formula  case  functional  remark  a_iso(⁷³Ge) [MHz]  ⁷³Ge axial hyperfine parameter b (defined by A∥ = a + 2b) [MHz]
germanium-I  F–vacancy defect pair (F_i–Va_Ge), at the measured lattice, charge -2, spin 1/2, about C1 symmetry, nucleus: Ge with 4 Ge at 2.46 to 2.54 Å, 5.61 Å from the atom with the most spin  HSE06  probably depends on the cell's size; sensitive to the k-mesh; the isotropic part lacks core polarization  -32.0  -2.98
zinc blende Si0.5Ge0.5  F at an interstitial site (F_i), an ordered alloy, charge 0, spin 1/2, about Cs symmetry, nucleus: Ge with 1 F at 2.20 Å and 3 Si at 2.36 Å, with the most spin  HSE06  this charge is never the stable one; the isotropic part lacks core polarization  -78.2  -16.3